First-principles data

compound	space group	system	functional	result
GeBi2Te4	-	sheet, two layers, parallel, Te over Te	GLLB-SC	computed smallest direct gap 1.641 eV
TiSe2	#122	-	DFT (PBEsol)	formation energy -0.79 eV per atom
Bi2Te3	-	2D sheet, double layer, interlayer rotation 180°, Te at the Bi top site	HSE06 hybrid DFT	computed smallest direct gap 1.003 eV
HfSn3Se4S4	#8	periodic 2/2 multilayer	r2SCAN+rVV10	computed band gap 0.00 eV